1. Ca8AsP3I4 in R-3m, O on P's site, in the growth that favours it most: r2SCAN+rVV10 with HSE06 band edges (remark: further charges may be stable) energy of formation for net charge +1 with the electron chemical potential at the VBM -0.34 eV
2. β-Si3N4 in P63/m, Hf on Si's site next to Mg on Si's site: r2SCAN energy of the lowest-lying structure found with net charge -2 and pair distance 3.89 Å, referenced to the closest pair -0.51 eV
3. ThOSe (thorium oxyselenide) in No. 129, hydrogen interstitial, at the defect's most favorable μ limit: r2SCAN with HSE06 band edges energy of formation for net charge +1 with the electron chemical potential at the VBM 1.08 eV, energy of formation for net charge 0 with the electron chemical potential at the VBM 2.57 eV, energy of formation for net charge -1 with the electron chemical potential at the VBM 3.52 eV
4. FePt2Zn in P4/mmm, (001) surface, ending in half a plane of Zn over Pt: r2SCAN μ_loc (topmost Fe atoms) 3.36 μB
5. Ba4SrF10 in I4/m, (121) surface, ending in F over 4 F, from the bulk band edges: r2SCAN electron affinity (EA) 0.5 eV
6. yttrium gallium garnet (Y₃Ga₅O₁₂), fluorine substituting for oxygen: r2SCAN with HSE06 band edges unpaired electron count at charge +1 0.00, unpaired electron count at charge 0 1, unpaired electron count at charge -1 0.00
7. RbNa₂BO₃ in No. 59, native sodium interstitial, at the defect's most favorable μ limit: r2SCAN with HSE06 band edges energy of formation for net charge +1 with the electron chemical potential at the VBM -1.29 eV, energy of formation for net charge 0 with the electron chemical potential at the VBM 3.41 eV
8. Ca2BiO2(AsO4) in Cmc21, Si on As's site, in the growth that favours it most: r2SCAN with HSE06 band edges (remark: further charges may be stable) energy of formation for net charge 0 with the electron chemical potential at the VBM 1.04 eV, energy of formation for net charge -1 with the electron chemical potential at the VBM 2.03 eV
9. Ba3MgNb2O9 in P-3m1, O vacancy, site 6i at 0.17 0.83 0.67: DD-RSH-CAM (remark: further charges may be stable) (2+/+) double donor level above the valence band 4.26 eV, (2+/+) double donor level below the conduction band 1.12 eV, (+/0) donor level above the valence band 4.73 eV, (+/0) donor level below the conduction band 0.65 eV
10. zincblende aluminum arsenide, migration of the lithium interstitial, q=+1: CCSD(T) embedded in RPA+ three-dimensional diffusion barrier 0.71 eV
11. AgBiP₂S₆ in No. 2, (101̄) face, S termination above S, S, S and AgBi: r2SCAN+rVV10 specific surface energy 0.4 J m⁻²
12. AgCoF₃ in No. 167, (011̄2) face, AgF termination above F, from the bulk band edges: HSE06 ionization energy 6.6 eV